Simulation summary

homogeneous gas-phase protolytic reaction between Hf(CH₃O)₄ and HBr producing Hf(CH₃O)₃Br and CH₃OH by ωB97X-D3(BJ) => distance between the newly bonded Hf and Br atoms in the first product 2.53 Å, Mayer bond index for the Hf-Br bond formed in the first product 0.93, q_Hirshfeld(Hf) in product 1 0.80 e, new H–O bond length in the second product 0.96 Å, Mayer's bond order for the new hydrogen-oxygen bond in the second-listed product 0.98